DFT results

AuPt₃ in C2/c, (001)-oriented surface, 6.9 Å film
functional: DFT (PBE)
remark: doubtful: it includes the strain energy of another functional's geometry
specific surface energy: 1.2 J m⁻²

PtSTe in P6₃mc, 2D sheet, 2 layers
functional: DFT-LDA
average DOS within approximately ±0.2 eV of the Fermi level: 0.746 states/eV per atom

AlScN₂ in I4₁/amd, (001)-oriented surface, 4.2 Å film
functional: WC
theoretical Eg: 1.1 eV

Fe5ZnO8 in F-43m
functional: DFT (PBEsol)
spin polarization near the Fermi level: -26.82 %
maximum site-projected spin moment: 3.691 μ_B

VTiSi₄ in F222, (110)-oriented surface, 8.1 Å film
functional: DFT (PBE)
vacuum work function: 4.1 eV

SiGe in P63mc, (10-10) surface, 13.6 Å film, hydrogen-capped
functional: r2SCAN meta-GGA
film thickness t between the outermost non-hydrogen atom centers: 12.49 Å
minimum interatomic distance excluding H atoms: 2.352 Å

PtZrSi₂ in Pmc2₁, neutral point defect Pt_Zr, 32-atom cell, from the pure elements
functional: DFT (PBEsol)
E_f: 0.2 eV

stishovite (SiO2) in P42/mnm, (100) surface, 12.7 Å film
functional: r2SCAN meta-GGA
specific surface energy: 1.3 J m⁻²
observed: SiO2 (amorphous): mean surface energy = 0.27 J/m² (surface enthalpy)

Cu₆Ni in C2/m, (100)-oriented surface, 8.4 Å film
functional: DFT-LDA
remark: doubtful: it includes the strain energy of another functional's geometry
specific surface energy: 2.0 J m⁻²

Ga₄TeSeS₂ in R3m
functional: PBE+D3(BJ)
unit-cell edge length a: 3.767 Å
unit-cell parameter c: 47.08 Å

HfSeTe in P3m1, 2D sheet, 2 layers
functional: DFT-LDA
remark: doubtful
vacuum work function: 5.1 eV

TiZrHf₂Te₈ in P2/m
functional: optB88-vdW
mean atomic volume: 30 Å^3/atom

PbSnGe₆S₃Se₅, 2D sheet
functional: DFT (PBE)
remark: doubtful
electron affinity: 3.6 eV

BaMgF2Cl2 in Cm, O substituting for Cl (site 2 of 4), 1 in 8
functional: DFT (PBE)
substitution energy E_sub: 1.8 eV

Bi₂Sb₂S₃Te₃ in Cm
functional: PBE+D3(BJ)
unit-cell edge length a: 19.79 Å
b lattice parameter: 4.137 Å
unit-cell parameter c: 7.091 Å
density: 6.611 g/cm^3
mean nearest-neighbour distance: 2.808 Å
β (conventional cell): 99.30 deg

AlGa₃P₂As₂ in R3m
functional: DFT (PBEsol)
unit-cell edge length a: 3.926 Å
unit-cell parameter c: 38.51 Å

2H-MoTe2 in P63/mmc, W substituting for Mo, under +2% of biaxial strain in the (0001) plane, 1 in 8
functional: PET-OMat-S (machine-learned potential)
remark: doubtful: it includes the strain energy of another functional's geometry
substitution energy E_sub: 0.6 eV

rutile TiO₂, (100)-oriented surface, 11.5 Å film
functional: HSE06 hybrid DFT
electron affinity: 5.0 eV
observed: TiO2 (rutile, P42/mnm): electron affinity = 3.9 eV (approximate)

Zr2CS MAX phase in P63/mmc, (11-20) surface, 6.8 Å film
functional: PET-OMat-S (machine-learned potential)
specific surface energy: 2.1 J m⁻²

AgW₃ in Pm3̄m, neutral point defect Vac_Ag, 32-atom cell
functional: DFT (PBEsol)
average DOS within approximately ±0.4 eV of the Fermi level: 0.614 states/eV per atom

orthorhombic BaF₂
functional: HSE03
theoretical Eg: 8.7 eV
observed: BaF2 (cubic fluorite, Fm-3m): band gap = 11.0 eV

Fe₂B in I4/mcm, (101)-oriented surface, 4.8 Å film
functional: DFT (PBEsol)
mean nearest-neighbour distance: 2.041 Å
vertical distance between the film's topmost and bottommost nuclei: 3.575 Å
shortest nearest-neighbor distance: 1.979 Å

NiFe₂ in P3̄m1
functional: DFT (PBEsol)
net magnetic moment μ: 2.0 μB/atom

InY₂N₃ in Immm, neutral point defect Vac_Y, 30-atom cell, from the pure elements
functional: DFT (PBE)
E_f: 8.4 eV